We ran DFT (r2SCAN) on FeGe₃La(101) surface in No. 107 (outermost layer Ge, subsurface Ge and Fe) and found that its work function is 4.86 eV.
When Al₁₀Ba₇(101̄1) surface in No. 166 (outermost layer Ba, subsurface Ba, 2 Al and Al) is calculated with DFT (r2SCAN), the work function is 1.88 eV.
We ran DFT (r2SCAN) on AlFe₂O₄ spinel(110) surface in No. 227 (outermost layer FeAlO₂, subsurface FeO₂) and found that its work function is 3.72 eV.
We ran r²SCAN+rVV10 on Bi₂SrZn(103) surface in No. 139 (outermost layer Bi, subsurface Sr) and found that its work function is 3.62 eV.
We ran DFT (r2SCAN) on the (100) surface of GdAg2In in Fm-3m (ending in GdIn over 2 Ag) and found that its work function is 3.49 eV.
We ran DFT (r2SCAN) on AlNi₂Ti(110) surface in No. 225 (outermost layer AlNi2Ti, subsurface AlNi2Ti) and found that its work function is 4.32 eV.
We ran DFT (r2SCAN) on the (102) surface of Y2RuZn in P4/mmm (ending in Y over RuZn) and found that its work function is 3.25 eV.
We ran DFT (r2SCAN) on the (10-14) surface of Sc2MgO in R-3m (ending in Sc over MgO) and found that its work function is 3.32 eV.
When the (011) surface of Cu2SnTe3 in Imm2 (ending in half a plane of Cu over Te) is calculated with r²SCAN+rVV10, the work function is 4.34 eV.
When C40 titanium disilicide(101̄0) surface in No. 180 (outermost layer Ti, subsurface 2 Si) is calculated with DFT (r2SCAN), the work function is 3.23 eV. Measurements on TiSi2 (Fddd) find a work function of 4 eV.
When La₃Ni₄O₂P₄(001) surface in No. 139 (outermost layer La, subsurface 2 O) is calculated with DFT (r2SCAN), the work function is 3.34 eV.
We ran DFT (r2SCAN) on CeIn₄Pd(010) surface in No. 63 (outermost layer 2 In, subsurface In) and found that its work function is 4.05 eV.
When the (110) surface of NbZnAl in Imma (ending in ZnAl over Nb) is calculated with DFT (r2SCAN), the work function is 4.67 eV.
When Al₃Nb₂Ni(101̄1) surface in No. 194 (outermost layer half a layer of Nb, subsurface 2 Al) is calculated with DFT (r2SCAN), the work function is 4.29 eV.
When Al₅CoMn₄(001) surface in No. 123 (outermost layer Al, subsurface Mn, Al and Co) is calculated with DFT (r2SCAN), the work function is 4.22 eV.
We ran DFT (r2SCAN) on PtRh₂Ti₃(010) surface in No. 65 (outermost layer TiPt, subsurface TiRh) and found that its work function is 4.27 eV.
We ran DFT (r2SCAN) on CuMg₄Rh(101) surface in No. 97 (outermost layer Mg, subsurface Rh) and found that its work function is 3.74 eV.
We ran DFT (r2SCAN) on CoCu₂Pd₃(100) surface in No. 123 (outermost layer 3 Pd, subsurface CoCu₂) and found that its work function is 4.44 eV.
We ran DFT (r2SCAN) on Al₈Cr₄Lu(101) surface in No. 139 (outermost layer LuCr₂Al₂, subsurface Al) and found that its work function is 3.98 eV.
When IrLa₄O₇(302̄) surface in No. 12 (outermost layer 2 O (out of La₂IrO₇), subsurface La, LaIrO₄ (out of La₂IrO₇) and La) is calculated with DFT (r2SCAN), the work function is 3.49 eV.
When O₂ScSn(011̄2) surface in No. 166 (outermost layer O, subsurface ScSn) is calculated with DFT (r2SCAN), the work function is 3.83 eV.
When copper chromium diselenide(101̄1) surface in No. 160 (outermost layer Se, subsurface Cr) is calculated with DFT (r2SCAN), the work function is 5.28 eV.
We ran DFT (r2SCAN) on IrPt₃Si₄(100) surface in No. 6 (outermost layer Si, subsurface 2 Pt) and found that its work function is 5.10 eV.
When Ca₃Zn₈(001) surface in No. 71 (outermost layer Ca, subsurface Zn) is calculated with DFT (r2SCAN), the work function is 2.82 eV.